With r2SCAN+rVV10, we obtain for Mo3S7Cl4 (P21/c, monoclinic) a shortest S–S distance of 2.02 Å, a dNN(Mo–S) of 2.34 Å and a dNN(Mo–Cl) of 2.45 Å. Calculations on Y3NiAu (C2/m, monoclinic) with DFT (r2SCAN) yield a Fermi-level DOS projected onto Y 4d orbitals (per eV per Y atom) of 1.13, a Fermi-level DOS projected onto Ni 3d orbitals (per eV per Ni atom) of 0.40 and a Fermi-level DOS projected onto Au 5d orbitals (per eV per Au atom) of 0.078. With r2SCAN+rVV10, we obtain for SrLaCuSe2S (Cmcm, orthorhombic) a DOS effective mass md* of the conduction band of 0.72 mₑ, a CB effective density of states at 300 K of 1.5e+19 cm^-3, a ΔE to next CB of 0.41 eV, an effective mass of a hole (m*h) of 1.5 mₑ, a density-of-states mass md* for holes of 2.5 mₑ and a Nv at 300 K of 9.9e+19 cm^-3. With DFT (r2SCAN), we obtain for CeRh2Si (Cmcm, orthorhombic) a L* of 78, a CIELAB a* of 0.00, a b* of -1 and a CIELAB chroma of 1. With r2SCAN+rVV10, we obtain for C19H14F3N3 (P-1, triclinic) a dNN(C–H) of 1.08 Å, a dNN(C–N) of 1.32 Å, a dNN(C–F) of 1.33 Å and a shortest C–C distance of 1.36 Å. With r2SCAN+rVV10, we obtain for Cs2Y2ZrS6 (C2/m, monoclinic) a Bader volume averaged over Cs sites of 36.5 Å^3, a Bader volume averaged over Y sites of 14.4 Å^3, a Bader volume averaged over Zr sites of 12.6 Å^3 and a Bader volume averaged over S sites of 32.6 Å^3. With DFT (r2SCAN), we obtain for Au6Zn (P4/mmm) a bulk resistivity times mean free path along the axis where the product is largest of 15.0 ×10⁻¹⁶ Ω m². With DFT (r2SCAN), we obtain for ZnGa5 (P4/mmm, tetragonal) a ΔEf of 0.13 eV/atom. Calculations on IrPt3 (P4/nmm, tetragonal) with DFT (r2SCAN) yield an Im ε_inter at ħω = 3 eV of 13 and an Im ε_inter at ħω = 5 eV of 4.7. Calculations on CaCoHf2N4 (Cmcm) with DFT (r2SCAN) yield an energy separation to the next valence band of the same spin of 0.08 eV. With DFT (r2SCAN), we obtain for MgPdCuAg (F-43m, cubic) a dNN(Mg–Ag) of 2.69 Å, a dNN(Mg–Pd) of 2.69 Å and a dNN(Pd–Cu) of 2.69 Å. Calculations on Ba5As2PO (Cmc21) with r2SCAN+rVV10 yield a conduction-band effective mass of 2.30 mₑ. With r2SCAN+rVV10, we obtain for BaHfSe3 (Cmcm, orthorhombic) a Hf quadrupolar coupling constant CQ (absolute value) of 707 MHz and a highest Hf NQR frequency of 145 MHz. Calculations on NiPSe (P21/c, monoclinic) with DFT (r2SCAN) yield a Se-site Vzz of 15.5 ×10²¹ V/m² and a Se quadrupolar asymmetry parameter ηQ of 0.39. With DFT (r2SCAN), we obtain for KNbS2 (P63/mmc, hexagonal) a Nb quadrupolar coupling constant CQ (absolute value) of 31.6 MHz, a highest Nb NQR frequency of 5.26 MHz, a S-site Vzz of -2.11 ×10²¹ V/m², a S quadrupolar asymmetry parameter ηQ of 0.00, a S quadrupolar coupling constant CQ (absolute value) of 3.53 MHz and a highest S NQR frequency of 1.77 MHz. With DFT (r2SCAN), we obtain for Y5Si3 (I4/mcm, tetragonal) a Bader volume averaged over Y sites of 18.8 Å^3 and a Bader volume averaged over Si sites of 33.1 Å^3. Calculations on Tl4SmY3S8 (R-3m, rhombohedral) with r2SCAN+rVV10 yield an electron eff. mass (ab plane) of 1.2 mₑ and a conduction-band effective mass along c of 0.68 mₑ. Calculations on La2ScZn3 (P63/mmc, hexagonal) with DFT (r2SCAN) yield a wavelength at the reflectance minimum of 700 nm and a reflectivity at the dip of 65 %. With r2SCAN+rVV10, we obtain for Li2HPO3·H2O (P21/c, monoclinic) a Bader volume averaged over Li sites of 3.0 Å^3, a Bader volume averaged over H sites of 4.5 Å^3, a Bader volume averaged over P sites of 3.6 Å^3 and a Bader volume averaged over O sites of 17.4 Å^3. With DFT (r2SCAN), we obtain for La6PtZn5 (Cmmm, orthorhombic) a number of electrons in occupied 5d states per La atom of 2.5, a centroid of the occupied La 5d PDOS (EF = 0) of -1.82 eV, a number of electrons in occupied 4f states per La atom of 0.2, a centroid of the occupied La 4f PDOS (EF = 0) of -1.24 eV, a number of electrons in occupied 5d states per Pt atom of 8.9 and a centroid of the occupied Pt 5d PDOS (EF = 0) of -3.36 eV. Calculations on La2Pt3Ga2 (Cmcm, orthorhombic) with DFT (r2SCAN) yield a Bader volume averaged over La sites of 20.7 Å^3, a Bader volume averaged over Pt sites of 25.8 Å^3 and a Bader volume averaged over Ga sites of 14.9 Å^3. Calculations on SrRh4Ge6 (I-42m) with DFT (r2SCAN) yield a stiffness matrix element C11 of 239 GPa, a stiffness matrix element C12 of 63.6 GPa, a stiffness matrix element C13 of 82.4 GPa, a stiffness matrix element C33 of 270 GPa, a stiffness matrix element C44 of 76.5 GPa and a stiffness matrix element C66 of 19.7 GPa. Calculations on Sr2Ir4Ge3Sb (P-4m2) with DFT (r2SCAN) yield a calculated band gap with SOC of 0.00 eV. With DFT (r2SCAN), we obtain for Ag6TiF12 (R-3) a plasma frequency of 0.54 eV, a root-mean-square Fermi velocity of 0.60 ×10⁵ m/s, a product of electrical resistivity ρ and carrier mean free path λ of 107 ×10⁻¹⁶ Ω m², a smallest principal plasma frequency of 0.36 eV, a largest principal value of ωp of 0.62 eV and a resistivity × MFP along the best axis of 85.1 ×10⁻¹⁶ Ω m².